DFT results

PBEsol+DMFT run on Co2CrSe4 in #111 finished: calculated band gap = 0.00 eV
EAM (force field) run on Co5Al3 in #229 finished: longitudinal speed of sound in a polycrystal = 5.969 km/s, transverse speed of sound in a polycrystal = 2.777 km/s, elastic Debye temperature = 401.1 K
PBEsol run on FrOsF6 in #166, biaxially strained by -1% in the (10-10) plane (remark: without LO-TO splitting) finished: highest zone-center phonon = 664 cm⁻¹
SOGGA run on BeCu2GeSe3S in #8 finished: volume = 18.9 Å³ per atom
HSE06 run on Zn2Si in #164 (remark: doubtful: it includes the strain energy of another functional's geometry) finished: formation energy = 0.26 eV per atom
r²SCAN run on RuCuZn in #129, lattice parameters set to RuCuAl values finished: density of states within about 0.2 eV of the Fermi level = 0.269 states/eV per atom
PBEsol run on Ta3Nb2CN4 in #187 finished: bulk modulus = 339 GPa
PBEsol run on CsClF2 in #12 finished: volume = 28.2 Å³ per atom
MACE-MPA-0 (machine-learned potential) run on SrAg2Au in #160 finished: volume = 25.4 Å³ per atom
r²SCAN run on Al3BP3As in #25 (remark: doubtful) finished: hole mass (harmonic mean over directions) = 0.323 m_e
MACE-MPA-0 (machine-learned potential) run on ordered Sn1.5Si1.5Pb in #38, at p = 2 GPa finished: lowest optical phonon at the zone centre (negative if imaginary) = 21.37 cm⁻¹
LDA run on In2BiSbSe4 in #10 (remark: without LO-TO splitting) finished: highest zone-center phonon = 138 cm⁻¹
PBEsol run on InAl2P2As in #44 finished: electron effective mass = 0.33 electron masses
PBEsol run on CaMgSbH in #129 finished: lowest optical phonon at the zone centre (negative if imaginary) = 91.37 cm⁻¹
r²SCAN run on LaCo in #63 finished: calculated band gap = 0.00 eV
PBEsol run on CaTiCu2Ge in #119, lattice parameters set to CaTiIr2Ge values (remark: doubtful) finished: phonon-limited resistivity at 300 K = 90.5 μΩ cm
B3PW91 run on wadsleyite (magnesium orthosilicate) in #74 finished: calculated band gap = 6.91 eV; vs experiment: Mg2SiO4 (forsterite, Pnma): band gap 7.8 eV
PET-OMat-S (machine-learned potential) run on ordered Sr0.5Ca1.5Pb3Ga in #160, lattice parameters set to SrCa3Mg6Ga2 values (remark: without LO-TO splitting) finished: highest zone-center phonon = 168 cm⁻¹
PBEsol run on Be3Cd3SeTe5 in P3m1 finished: hole mass (harmonic mean over directions) = 0.297 m_e, shear modulus (Hill average) = 19.21 GPa, Young's modulus (Hill average) = 50.85 GPa, elastic constant C11 = 67.84 GPa, elastic constant C12 = 34.05 GPa
PBEsol+DMFT run on HfScTi2P2 in #99 finished: largest lasting moment of a d shell in the paramagnet = 0.187 μB, largest instantaneous moment of a d shell = 1.646 μB, mass enhancement of the quasiparticles = 1.171
HISS+SOC run on NaCl-type lanthanum monoxide, (001) in-plane biaxial strain of +3%, no out-of-plane cell relaxation finished: calculated band gap = 0.00 eV; vs experiment: unstrained LaO (NaCl type, Fm-3m): band gap 0 eV (metallic, no gap)
PET-OMat-S (machine-learned potential) run on fcc gold, -0.75% uniaxial deformation along [111] finished: energy relative to the unstrained cell = 0.039 meV/atom, uniaxial stress, positive in tension = -0.086 GPa
r²SCAN run on Bi2ScAlO6 in #146, biaxially strained by +1.5% in the (0001) plane finished: lattice constant a = 5.646 Å, lattice constant c = 13.84 Å, density = 7.637 g/cm³, mean distance to the nearest neighbour = 2.016 Å, shortest distance from Al to its first shell of neighbours = 1.905 Å, longest distance from Al to its first shell of neighbours = 1.994 Å
HSE06 run on HgAlTeI in #156 finished: calculated smallest direct gap = 2.722 eV